First-principles data

Compound  Functional  Shortest distance across [Å]  Interface dipole [eV]
orthorhombic Co2Si(001) on a rhombohedral GeTe(11-20) substrate  r2SCAN+rVV10  2.38  0.11
cubic Pt(110) on an orthorhombic La3TaO7(001) substrate  r2SCAN+rVV10  2.04  1.71